Simulation summary

| Formula | Symmetry | System | Theory | Remark | Total magnetization of the cell [μB] | Maximum local spin moment [μB] |
|---|---|---|---|---|---|---|
| hexagonal CdTe | - | Mn(Cd), on 1 of 18 sublattice sites | r2SCAN | - | 5 | 4.527 |
| NiBa3O4 | R-3c, #167 | Cd(Ni), on 1 of 4 sublattice sites | PBEsol | - | 6 | 1.235 |
| inverse spinel Co2NiO4 | Imma, #74 | neutral Co(Ni), 28-atom simulation cell | HSE06 | doubtful | 13 | 2.672 |
| Mg2SiO4 | P-3m1 | Rh substituting for Mg (site 1 of 2), 1 in 12 | LDA | - | 1 | 0.774 |